First-principles data

Task: estimate the DFT-LDA result for Rb2AgIrCl6 (space group P-3m1).
Answer: conduction-band effective mass 1.26 m₀

Q: What does DFT (PBEsol) give for LiAg5In2Al4Se12 (space group I-4)?
A: The conduction-band effective mass is 0.11 m₀.